First-principles data

| Crystal | Method | Remark | Result |
|---|---|---|---|
| monoclinic NdS₂(100) deposited on cubic GaAs(100) | r2SCAN+rVV10 with HSE06 band edges | 4f levels left out | E_v(NdS₂) - E_v(GaAs) -1.11 eV; E_c(NdS₂) - E_c(GaAs) -1.40 eV |
| rhombohedral ScAlCO(011̄2) deposited on hexagonal GaN(101̄0) | r2SCAN+rVV10 with HSE06 band edges | - | E_v(ScAlCO) - E_v(GaN) 2.37 eV; E_c(ScAlCO) - E_c(GaN) 0.338 eV |
| cubic ZnSe(110) deposited on TiO₂(112) (I4₁/amd), lattice match 2 | r2SCAN+rVV10 with HSE06 band edges | - | E_v(ZnSe) - E_v(TiO₂) 2.47 eV; E_c(ZnSe) - E_c(TiO₂) 1.22 eV |
| rhombohedral KErTe₂(101̄4) deposited on tetragonal CuGaS₂(101) | r2SCAN+rVV10 with HSE06 band edges | 4f levels left out | E_v(KErTe₂) - E_v(CuGaS₂) 0.469 eV; E_c(KErTe₂) - E_c(CuGaS₂) -0.0679 eV |
| F-43m BN(100) on Pbca HfO2(010) | r2SCAN+rVV10 with HSE06 band edges | - | E_v(BN) - E_v(HfO₂) 3.14 eV; E_c(BN) - E_c(HfO₂) 2.92 eV |
| P4mm PbTiO3(100) on I41/amd ZrSiO4(100) | r2SCAN+rVV10 with HSE06 band edges | - | E_v(PbTiO₃) - E_v(ZrSiO₄) 1.41 eV; E_c(PbTiO₃) - E_c(ZrSiO₄) -2.23 eV |
| rhombohedral RbSmSe₂(101̄4) deposited on tetragonal ZnGeP₂(110) | r2SCAN+rVV10 with HSE06 band edges | 4f levels left out | E_v(RbSmSe₂) - E_v(ZnGeP₂) -0.250 eV; E_c(RbSmSe₂) - E_c(ZnGeP₂) 0.394 eV |
| cubic BaSe(100) deposited on tetragonal Sr₄P₂O(001), lattice match 2 | r2SCAN+rVV10 with HSE06 band edges | - | E_v(BaSe) - E_v(Sr₄P₂O) -1.24 eV; E_c(BaSe) - E_c(Sr₄P₂O) -0.474 eV |
| rhombohedral RbSmO₂(101̄4) deposited on tetragonal CuGaSe₂(101), lattice match 2 | r2SCAN+rVV10 with HSE06 band edges | 4f levels left out | E_v(RbSmO₂) - E_v(CuGaSe₂) -0.696 eV; E_c(RbSmO₂) - E_c(CuGaSe₂) 2.82 eV |
| monoclinic ScAl₃N₄(010) [wurtzite (11-20)] deposited on hexagonal MoS₂(0001) | r2SCAN+rVV10 with HSE06 band edges | - | E_v(ScAl₃N₄) - E_v(MoS₂) -0.624 eV; E_c(ScAl₃N₄) - E_c(MoS₂) 2.97 eV |
| fluorite CaF₂(111) deposited on orthorhombic InVO₄(010) | r2SCAN+rVV10 with HSE06 band edges | - | E_v(CaF₂) - E_v(InVO₄) -0.973 eV; E_c(CaF₂) - E_c(InVO₄) 3.87 eV |
| γ-AgI(111)B deposited on trigonal PtS₂(0001) | r2SCAN+rVV10 with HSE06 band edges | - | E_v(AgI) - E_v(PtS₂) 0.253 eV; E_c(AgI) - E_c(PtS₂) 1.33 eV |